First-principles data

ordered Sr₀.₇₅Ca₀.₂₅O (Cmmm, #65) by PET-MAD-S 1.6 (machine-learned potential) → bulk modulus 93 GPa
CsRbAg₂Te₂ (P3̄m1, #164) by SevenNet-0+D3(BJ) (machine-learned potential) → bulk modulus 21 GPa
ordered BeBr₁.₅I₀.₅ (Cm, #8) by PET-MAD-S 1.6+D3(BJ) (machine-learned potential) → bulk modulus 10 GPa
Ba₂FeH₆ (Fm3̄m, #225) by WC → bulk modulus 48 GPa
In₂GaAl₂P₅ (I4̄m2, #119) by GFN1-xTB (tight binding) → bulk modulus 71 GPa
Sc₄C₂SbAs (P6̄m2, #187) by DFT (PBEsol) → bulk modulus 111 GPa
HfZrS₂Te₂ (Cm, #8) by HSE06+D3(BJ) → bulk modulus 38 GPa
MgCd2ZnO4 (Pm) by MACE-MPA-0 (machine-learned potential) → bulk modulus 103 GPa
LiZr3 (Cmcm) by DFT (PBEsol) → bulk modulus 69 GPa
RhCuAs (F4̄3m, #216) by DFT (PBEsol) → bulk modulus 164 GPa
MgInAlSe₄ (I4̄, #82) by DFT (PBEsol) → bulk modulus 31 GPa
NaCa₂SbO (P4/mmm, #123) by DFT (PBEsol) → bulk modulus 57 GPa
NiCo₂Cd₃ (P4/mmm, #123) by DFT (PBEsol) → bulk modulus 124 GPa
In₃Ga₂P₂As₃ (R3m, #160) by MACE-MPA-0 (machine-learned potential) → bulk modulus 59 GPa
ordered Sn₀.₂₅Si₀.₆₂₅Ge₀.₁₂₅ (Pm, #6) by GFN1-xTB (tight binding) → bulk modulus 79 GPa
Sc2YAlN4 (P3m1) by DFT (PBEsol) → bulk modulus 143 GPa